First-principles data

Compound & Symmetry & System & Functional & Remark & Work function [eV] \\
\hline
Pd2Te & I4/mmm & (001) surface, 4.1 Å film & rev-vdW-DF2 & - & 4.6 \\
MnAu5Cu6 & Immm, orthorhombic & (001) face, 5.9 Å slab & r²SCAN & - & 4.9 \\
LaZn3Al & I4mm & (100) surface, 8.6 Å film & vdW-DF-cx & - & 3.0 \\
Hf2Pt2GaBi & - & thin (110)-oriented layer, approximately 9 Å thick, with As on the outermost Bi sites & PBEsol & - & 4.2 \\
ThPtAl & P-62m & (10-10) surface, 6.2 Å film & r²SCAN+SOC & - & 2.9 \\
CaGa2Al2 & P4/nmm, tetragonal & (100) face, 6.4 Å slab & WC & - & 4.1 \\
delafossite AgAlO2 & R-3m & (10-10) surface, 6.7 Å film & r²SCAN & - & 5.4 \\
NbNi & P4/mmm, tetragonal & (110) face, 13.4 Å slab & r²SCAN & - & 4.1 \\
Sr3AsBi & Pmmn, orthorhombic & (100) face, 7.2 Å slab & LDA & doubtful & 3.9 \\
Ca2Ga3Al & Cm & (010) surface, 9.0 Å film & r²SCAN+D3(BJ) & - & 3.8 \\
Ir3Pt & R-3m, rhombohedral & (11-20) face, 6.8 Å slab & LDA & - & 4.9 \\
In2SbTe & P4/mmm, tetragonal & (110) face, 12.2 Å slab & HSE06 & doubtful & 4.4 \\